First-principles data

We ran r²SCAN+rVV10 with HSE06 band edges on Pm-3n Nb3Pt(100) on P41212 TeO2(100) (remark: this method failed a lab check: a barrier's change between two metals on one substrate) and found that its electron injection barrier is 1.21 eV and its hole injection barrier is 2.91 eV.

We ran r²SCAN+rVV10 with HSE06 band edges on monolayer SnS2 on Y(0001) (remark: the sheet didn't stay whole; this method failed a lab check: a barrier's change between two contacts, against spectra) and found that its electron injection barrier is 1.39 eV and its hole injection barrier is 1.08 eV.

We ran r²SCAN+rVV10 with HSE06 band edges on the P63/mmc C(0001)/Fm-3m MgSe(100) contact (remark: this method failed a lab check: a barrier's change between two metals on one substrate) and found that its electron injection barrier is 1.40 eV and its hole injection barrier is 1.14 eV.

We ran r²SCAN+rVV10 with HSE06 band edges on the Fm-3m Cu(100)/I4mm BaSrTi2O6(110) [perovskite (100)] contact (remark: this method failed a lab check: a barrier's change between two metals on one substrate) and found that its electron injection barrier is 0.137 eV and its hole injection barrier is 3.17 eV.

When Pm-3m PrB6(111) on P4/nmm AcOBr(001) is calculated with r²SCAN+rVV10 with HSE06 band edges (remark: this method failed a lab check: a barrier's change between two metals on one substrate; 4f levels left out), the electron injection barrier is 1.28 eV and the hole injection barrier is 3.90 eV.

We ran r²SCAN+rVV10 with HSE06 band edges on P63/mcm Zr5Si3(0001) on P-3m1 AgScSe2(0001) (remark: this method failed a lab check: a barrier's change between two metals on one substrate) and found that its electron injection barrier is 0.335 eV and its hole injection barrier is 1.02 eV.

We ran r²SCAN+rVV10 with HSE06 band edges on the P4/mmm FePt(101)/R-3c RhF3(11-20) contact (remark: this method failed a lab check: a barrier's change between two metals on one substrate) and found that its electron injection barrier is 1.46 eV and its hole injection barrier is 1.74 eV.

When monolayer MoS2 on AuIn2(111) is calculated with r²SCAN+rVV10 with HSE06 band edges (remark: this method failed a lab check: a barrier's change between two contacts, against spectra), the electron injection barrier is 0.412 eV and the hole injection barrier is 1.67 eV.